Simulation summary

Crystal & Symmetry & Case & Theory & Remark & Result \\
\hline
GaN & - & Ga-site Ca paired with Ga-site In & HSE06 hybrid DFT & shallow levels aren't counted & most positive stable charge state 1 e; lowest stable charge state q$_{min}$ -1 e \\
monoclinic ordered Ga$_{0.75}$Al$_{0.25}$N & Pm, no. 6 & N-site C, site 1a at 0.88 0 0.67, in the growth that favours it most & r²SCAN with HSE06 band edges & - & formation energy with the Fermi level at midgap 1.96 eV \\
tetragonal HfCuSi$_2$ & P4/nmm, no. 129 & neutral vacancy on the Si sublattice, site 2c at 0.25 0.25 0.83, Si-rich & r2SCAN meta-GGA & - & formation energy without structural relaxation 2.15 eV; total moment difference (final − initial) 0.0 μ_B \\
orthorhombic BaAg$_2$GeSe$_4$ & I222, no. 23 & Se-site N & r²SCAN+rVV10 with HSE06 band edges & - & acceptor ionization energy (0/-) 0.04 eV; (0/-) defect level below the bottom of the conduction band 0.89 eV \\
rhombohedral ordered ZnSe$_{0.8}$S$_{0.2}$ & R3m, no. 160 & S-site N & HSE06 hybrid DFT & - & (+/0) defect level above the top of the valence band 0.03 eV; donor ionization energy (+/0) 2.43 eV; acceptor ionization energy (0/-) 0.11 eV; (0/-) defect level below the bottom of the conduction band 2.34 eV \\
m-ZrO$_2$ & - & O-site F paired with O-site N & HSE06 hybrid DFT & F_O–N_O(+6) may not be converged & E$_{bind}$ for $\mathrm{F_{O}}^{+}$ + $\mathrm{N_{O}}^{5+}$ ⇌ ($\mathrm{F_{O}}$-$\mathrm{N_{O}}$)$^{6+}$ (positive = bound) -0.58 eV \\
rhombohedral Ag$_3$PuBr$_8$ & R$\bar{3}$m, no. 166 & - & r²SCAN+rVV10 & - & calculated VBM-to-CBM gap of the insulating spin channel 1.63 eV \\
AgF & Pm-3m & (111) surface, ending in half a plane of Ag over F & r2SCAN meta-GGA & - & mean in-plane tensile surface stress 0.2 N/m \\
β-Li$_3$TaO$_4$ & - & interstitial H, in the growth that favours it most & r²SCAN with HSE06 band edges & - & formation energy with the Fermi level at midgap 1.00 eV \\
monoclinic Cd$_3$(AsO$_4$)$_2$ & P2$_1$/c, no. 14 & O-site Cl, site 4e at 0.12 0.56 0.11 & DD-RSH-CAM & - & (+/-) defect level above the top of the valence band 4.57 eV; (+/-) defect level below the bottom of the conduction band 0.77 eV \\
triclinic In$_5$SnSb$_3$Te (203) & P1, no. 1 & terminated by In$_5$SnSb$_3$Te over In$_5$SnSb$_3$Te & r²SCAN+rVV10 & - & average surface energy 0.53 J m-2; mean surface stress (f$_{xx}$ + f$_{yy}$)/2 (tension positive) 0.4 N/m \\
1T-PtS$_2$ & - & S-site Br & r²SCAN+rVV10 with HSE06 band edges & further charges may be stable & number of unpaired electrons (q = +1) 0.00; number of unpaired electrons (q = -1) 2 \\
orthorhombic Cu$_3$Sn (010) & Cmcm, no. 63 & terminated by Sn over Cu, 2 Cu, 2 Cu, Cu, Sn, Sn and Cu & r2SCAN meta-GGA & - & electron work function 4.6 eV \\
wolframite-type InVO$_4$ & - & interstitial H, in the growth that favours it most & r²SCAN with HSE06 band edges & - & E$_f$(q = +1, E$_F$ = E$_{VBM}$) -2.10 eV; E$_f$(q = 0, E$_F$ = E$_{VBM}$) 0.29 eV \\
rhombohedral SrCu$_2$Ga (10$\bar{1}$1) & R$\bar{3}$m, no. 166 & terminated by a half layer of Ga over Cu & r2SCAN meta-GGA & - & change in distance of the outermost Ga atoms from the slab midplane on relaxation -0.23 Å \\
C6H4CsNO3 & P21/c & F on O's site, site 4e at 0.14 0.49 0.16 & r²SCAN+rVV10 with HSE06 band edges & - & number of unpaired electrons (q = +1) 0.00; number of unpaired electrons (q = 0) 1 \\
orthorhombic InSbS$_3$ (102) & Pnma, no. 62 & terminated by S over InSbS & r²SCAN+rVV10 & - & change in distance of the outermost S atoms from the slab midplane on relaxation -0.08 Å \\
tetragonal AgCu$_2$NbSe$_4$ & P$\bar{4}$2m, no. 111 & Se-site F & r²SCAN+rVV10 with HSE06 band edges & - & emission linewidth at room temperature for hole capture by the 0 charge state 0.27 eV \\
tetragonal Zn$_2$SnSe$_4$ & I$\bar{4}$, no. 82 & Zn-site Sm, site 2a at 0 0 0 & HSE06 hybrid DFT & 4f levels left out & (+/0) defect level above the top of the valence band 1.75 eV; donor ionization energy (+/0) 0.02 eV \\
orthorhombic ZrSnS$_3$ & Pnma, no. 62 & vacancy on the Zr sublattice & r²SCAN+rVV10 with HSE06 band edges & further charges may be stable & (2+/0) defect level above the top of the valence band 0.18 eV; (2+/0) defect level below the bottom of the conduction band 1.35 eV; (0/2-) defect level above the top of the valence band 0.60 eV; (0/2-) defect level below the bottom of the conduction band 0.93 eV; (2-/4-) defect level above the top of the valence band 0.90 eV; (2-/4-) defect level below the bottom of the conduction band 0.62 eV \\
monoclinic Ge(SeO$_3$)$_2$ & P2$_1$/c, no. 14 & Ge-site Ga & r²SCAN with HSE06 band edges & - & number of unpaired electrons (q = +2) 1; number of unpaired electrons (q = +1) 0.00; number of unpaired electrons (q = 0) 1; number of unpaired electrons (q = -1) 0.00 \\
monoclinic GaVO$_4$ & C2/m, no. 12 & vacancy on the vanadium sublattice & r²SCAN with HSE06 band edges & - & number of unpaired electrons (q = +3) 0.00; number of unpaired electrons (q = +2) 1; number of unpaired electrons (q = +1) 0.00; number of unpaired electrons (q = 0) 1; number of unpaired electrons (q = -1) 2; number of unpaired electrons (q = -3) 0.00 \\
monoclinic Ag$_2$CdGeTe$_2$Se$_2$ & C2, no. 5 & vacancy on the Te sublattice & DD-RSH-CAM & further charges may be stable & (2+/0) defect level above the top of the valence band 0.15 eV; (2+/0) defect level below the bottom of the conduction band 0.86 eV \\
monoclinic CeY$_3$S$_6$ (30$\bar{1}$) & P2$_1$/m, no. 11 & terminated by S over 2 S & r2SCAN meta-GGA & - & calculated surface band gap 0.18 eV \\
Sb2O3 & Pccn & interstitial Cu & r²SCAN with HSE06 band edges & - & number of unpaired electrons (q = +2) 1; number of unpaired electrons (q = +1) 0.00; number of unpaired electrons (q = -1) 0.00 \\
monoclinic Bi$_4$O$_3$(BO$_3$)$_2$ & P2$_1$/c, no. 14 & - & r2SCAN meta-GGA & - & hull distance 0.0 meV atom⁻¹; E$_{coh}$ 4.90 eV atom⁻¹; theoretical density 8.12 g cm⁻³; E$_{form}$ (SOC) -1.635 eV atom⁻¹ \\
tetragonal Sc$_3$Cu$_2$Al & P4/mmm, no. 123 & neutral vacancy on the Cu sublattice, Cu-rich & r2SCAN meta-GGA & - & formation energy without structural relaxation 1.23 eV; total moment difference (final − initial) 0.0 μ_B \\
monoclinic BaNi$_2$ & P2$_1$/m, no. 11 & - & r²SCAN+rVV10 & - & Ni–Ni nearest-neighbor distance 2.30 Å; shortest Ba–Ni bond length 2.88 Å \\
orthorhombic Ce$_3$Tl$_5$ (111) & Cmcm, no. 63 & terminated by Tl over Tl and Ce & r2SCAN meta-GGA & - & electron work function 3.7 eV \\
hexagonal Sc$_2$AsSe (10$\bar{1}$0) & P6$_3$/mmc, no. 194 & terminated by Se (out of Sc$_2$Se) over 2 Sc (out of Sc$_2$Se) and 2 As & r2SCAN meta-GGA & - & mean in-plane tensile surface stress 0.6 N/m \\
orthorhombic ScFeSi (100) & Pnma, no. 62 & terminated by Sc over Fe & r2SCAN meta-GGA & - & mean in-plane tensile surface stress 1.2 N/m \\
monoclinic NaSi & C2/c, no. 15 & - & r²SCAN with HSE06 band edges & - & n-type doping limit below the CBM -0.21 eV \\